Simulation summary

We ran SOGGA on a Ga_Sn center in cubic Ba2ZrSnO6 in Fm-3m, no. 225 (1-in-4 replacement) (remark: doubtful) and found that its net spin moment of the cell is 0.000 μB and its largest spin moment on one atom is 0.000 μB.
We ran PBEsol on a neutral Cl vacancy in Rb2LiLuCl6 in Fm-3m (40-atom cell) and found that its mean outward shift of the defect site's first shell of neighbours is -0.011 Å and its largest shift of a host atom is 0.076 Å.